YAG (Y3Al5O12) (Ia-3d), Mo on Y's site
functional: HSE
remark: less sure for a partly filled d or f shell; the host's gap may be too narrow
(3+/2+) triple donor level above the valence band: 0.58 eV
(3+/2+) triple donor level below the conduction band: 5.72 eV
(2+/1+) double donor level above the valence band: 2.01 eV
(2+/1+) double donor level below the conduction band: 4.28 eV
(1+/0) donor level above the valence band: 3.82 eV
(1+/0) donor level below the conduction band: 2.48 eV

rock salt GaN with Mg on 16.7% of the cation sites and Si on 16.7% of the cation sites, stress-free, one quasi-random Ga32Mg8Si8N48 cell
functional: r2SCAN+rVV10
remark: not checked against measurements
a-axis lattice parameter: 4.180 Å